1. Cs2O6PbPu (space group No. 12): DFT-r2SCAN electron mass (along b) 15 m_e, electron mass (at 25° from the normal to the ab plane) 36 m_e
2. Ru3Si2Ta (space group No. 123): DFT-r2SCAN interband ε2 (0.5 eV) 16, interband ε2 (0.75 eV) 15, interband ε2 (1 eV) 26, interband ε2 (1.25 eV) 13, interband ε2 (1.5 eV) 9.0, interband ε2 (2 eV) 14
3. InMgNi2 (space group No. 123): DFT-r2SCAN wavelength (dip in reflectance) 480 nm, reflectance (dip in reflectance) 35 %
4. GaIrMgTi (space group No. 216): DFT-r2SCAN volume 15.2 Å³/atom
5. Li8Pb3 (space group R-3m): DFT-r2SCAN states at the Fermi level 0.19 per eV per atom
6. CaF6K2Mg (space group No. 123): DFT-r2SCAN mean Bader basin volume (K) 19.3 Å³, mean Bader basin volume (Ca) 10.8 Å³, mean Bader basin volume (Mg) 4.5 Å³, mean Bader basin volume (F) 15.7 Å³
7. AgGaPdPt (space group No. 99): DFT-r2SCAN elastic constant (C11) 234 GPa, elastic constant (C12) 118 GPa, elastic constant (C13) 135 GPa, elastic constant (C33) 198 GPa, elastic constant (C44) 64.9 GPa, elastic constant (C66) 43.2 GPa
8. Ag3O4P (space group No. 15): DFT-r2SCAN electrons per atom (filled shells, Ag 4d) 9.9, band centre from the valence band top (filled shells, Ag 4d) -2.59 eV, electrons per atom (filled shells, P 3p) 1.1, band centre from the valence band top (filled shells, P 3p) -6.61 eV, electrons per atom (filled shells, O 2p) 5.1, band centre from the valence band top (filled shells, O 2p) -4.46 eV
9. Sc3AuC (space group P-6): DFT-r2SCAN mean Bader basin volume (Sc) 11.6 Å³, mean Bader basin volume (Au) 37.7 Å³, mean Bader basin volume (C) 14.5 Å³
10. CrF4 (space group No. 14): r2SCAN+U+rVV10 hole mass within layers 14 m_e, hole density of states mass 16 m_e, effective density of valence states at 300 K 1.5e+21 per cm³, distance to the next valence band of its spin 0.00 eV, distance to the valence top of the other spin 1.65 eV
11. Ag4Pd7Pt (space group No. 2): DFT-r2SCAN formation energy -0.03 eV/atom
12. AgGa3Pt12 (space group No. 123): DFT-r2SCAN field gradient Vzz (Ag) 0.76 ×10²¹ V/m², field gradient's asymmetry (Ag) 0.00
13. K2PtCl4F2 (space group I4/mmm): DFT-r2SCAN distance to the next valence band 0.00 eV
14. AuMnPt6 (space group No. 123): DFT-r2SCAN field gradient Vzz (Mn) -0.62 ×10²¹ V/m², field gradient's asymmetry (Mn) 0.00, quadrupole coupling size (Mn) 4.98 MHz, highest NQR line (Mn) 1.49 MHz
15. cubic O7P2Th: DFT-r2SCAN electrons per atom (filled shells, O 2p) 4.9, band centre from the valence band top (filled shells, O 2p) -2.32 eV
16. Ca2Pt2In3Sn (space group Cm): DFT-r2SCAN permittivity at 633 nm (ε1) -1.2, permittivity at 633 nm (ε2) 17